Simulation summary

Ga5Pd5Ca2 (Pmmm, no. 47) was studied in r²SCAN, where its DOS at EF equals 0.37 per eV per atom.

AlIn2FeO6 (R3, no. 146) was studied in r2SCAN+U, where its normalized volume derivative of the magnetic moment, (V/M)(dM/dV) equals 0.02 and its bulk modulus equals 183 GPa.